With HISS, we obtain for tetragonal RhSn2 (space group I4/mcm) a lowest zone-center optical phonon frequency (negative if imaginary) of 99.89 cm^-1.
Calculations on orthorhombic Ca2CdTe2S (space group Immm) with SevenNet-0 (machine-learned potential) yield a lowest zone-center optical phonon frequency (negative if imaginary) of -71.54 cm^-1.
With DFT (PBEsol), we obtain for CdZn5Te6 (space group P3m1) a lowest zone-center optical phonon frequency (negative if imaginary) of 23.08 cm^-1.
With hybrid DFT (HSE06), we obtain for orthorhombic VW2C2 (space group Immm) a lowest zone-center optical phonon frequency (negative if imaginary) of 146.2 cm^-1.
With r²SCAN+D3(BJ), we obtain for delafossite YCuO2 (space group R-3m) (uniaxial [11-20] strain of +1%) a lowest zone-center optical phonon frequency (negative if imaginary) of 126.1 cm^-1, an average high-frequency dielectric constant of 4.645 and a long-wavelength index of refraction (isotropic average) of 2.155.
Calculations on tetragonal MgAg2SiS4 (space group I-42m) (under 2 GPa pressure) with DFT (PBEsol) yield a lowest zone-center optical phonon frequency (negative if imaginary) of 43.49 cm^-1, an average high-frequency dielectric constant of 6.144, a long-wavelength index of refraction (isotropic average) of 2.479 and a birefringence Δn (ne − no) of 0.143.
Calculations on rhombohedral SrNi2Si (space group R-3m) with DFT (PBEsol) yield a lowest zone-center optical phonon frequency (negative if imaginary) of 80.11 cm^-1, a ρph(300 K) in the ab plane of 7.618 μΩ·cm, a phonon resistivity ρph parallel to c at room temperature of 93.38 μΩ·cm, an electron-phonon interaction constant lambda of 0.319 and a 300 K electron mean free path of 9.580 nm.
Calculations on tetragonal Sr2InO3Cl (space group P4/nmm) (at the lattice parameters of Ba2InO3Cl) with r²SCAN+D3(BJ) yield a lowest zone-center optical phonon frequency (negative if imaginary) of -74.43 cm^-1, an average high-frequency dielectric constant of 3.438, a long-wavelength index of refraction (isotropic average) of 1.854 and a birefringence Δn (ne − no) of -0.047.
With DFT (r2SCAN), we obtain for Au3Cu (space group Pm-3m) a lowest zone-center optical phonon frequency (negative if imaginary) of 79.80 cm^-1, an electron-phonon interaction constant lambda of 0.237 and a 300 K electron mean free path of 22.31 nm.
Calculations on cubic KTlGeCl6 (space group F-43m) with DFT (r2SCAN) yield a lowest zone-center optical phonon frequency (negative if imaginary) of 25.78 cm^-1.
Calculations on trigonal Fe3Al2Ge (space group P-3m1) (at the lattice parameters of Fe3Al2Si) with PET-OMat-S (machine-learned potential) yield a lowest zone-center optical phonon frequency (negative if imaginary) of 182.4 cm^-1.
Calculations on CoRh7 (space group Fm-3m) with HISS (remark: not the ground state) yield a lowest zone-center optical phonon frequency (negative if imaginary) of 129.2 cm^-1.
With DFT (r2SCAN), we obtain for Cd4SSe2Te (space group I-42m) a lowest zone-center optical phonon frequency (negative if imaginary) of 41.71 cm^-1, an orientation-averaged phonon thermal conductivity at room temperature of 5.194 W/(m K), a lattice contribution to the thermal conductivity normal to the c axis at room temperature of 5.219 W/(m K) and an isotropic average of the lattice thermal conductivity tensor at room temperature in the absence of isotopic disorder of 5.271 W/(m K).
Calculations on tetragonal Na2HgSiS4 (space group I-42m) (at the lattice parameters of Ag2HgSiS4) with DFT (r2SCAN) yield a lowest zone-center optical phonon frequency (negative if imaginary) of 20.74 cm^-1.
Calculations on monoclinic SnGe5S2Te4 (space group Cm) (uniaxial [100] strain of +1%) with DFT (r2SCAN) yield a lowest zone-center optical phonon frequency (negative if imaginary) of 24.97 cm^-1.
Calculations on tetragonal TbRu2B2 (space group I4/mmm) with MACE-MPA-0 (machine-learned potential) yield a lowest zone-center optical phonon frequency (negative if imaginary) of 77.41 cm^-1.